## bare amorphous Al2O3, C atom (bonded to 3 H and Al; one of 2 alike) of intact adsorbed AlMe3, coverage 0.90 per nm²
HSE06 ΔSCF on r²SCAN+rVV10 geometries results
remark: not checked against measurements; one small patch, and a learned potential made the glass; at best metastable, as a reacted form is lower
C 1s core-electron binding energy shift (ΔCEBE) relative to C attached to 3 H and Al in an isolated Al(CH3)3 molecule: -0.47 eV

## pristine β-Si3N4(0001), C atom (in CO; bonded to O, and to N and Si of the surface) of reacted Mo(CO)6 (split into C5MoO5 (on N and Si) and CO (on N and Si)), surface coverage 0.67 nm⁻²
r²SCAN ΔSCF on r²SCAN+rVV10 geometries results
remark: not checked against measurements; the surface is metastable, as it has a lower form; other products may be lower; less sure, as electrons probably drifted into a level that the hole pulls down
C 1s XPS chemical shift vs. C bonded to O and Mo in gaseous molybdenum hexacarbonyl: -0.72 eV
final-state (screening) part of the C 1s shift (relative to C bonded to O and Mo in gaseous hexacarbonylmolybdenum): -1.12 eV

## dried non-crystalline SiO2 with strained, surface-exposed Si and free OH at an areal density of 1.4 nm⁻², C atom (bonded to O and Co; one of 2 alike) of intact adsorbed CoCp(CO)2, surface coverage 0.69 nm⁻²
r²SCAN ΔSCF on r²SCAN+rVV10 geometries results
remark: not checked against measurements; one small patch, and a learned potential made the glass; the surface is metastable, as it has a lower form; at best metastable, as a reacted form is lower; less sure, as electrons probably drifted into a level that the hole pulls down
core-level C 1s binding-energy shift (relative to C bonded to O and Co in gaseous CoCp(CO)2): 1.17 eV
final-state (screening) part of the C 1s shift (relative to C bonded to O and Co in gaseous CoCp(CO)2): -0.65 eV

## OH-terminated amorphous HfO2 (6.7 OH nm⁻²), C atom (bonded to 3 H and N; one of 2 alike) of intact adsorbed SiH3(NMe2), surface coverage 0.84 nm⁻²
HSE06 ΔSCF on r²SCAN+rVV10 geometries results
remark: not checked against measurements; one small patch, and a learned potential made the glass
core-level C 1s binding-energy shift (relative to C bonded to 3 H and N in gaseous SiH3(NMe2)): -1.03 eV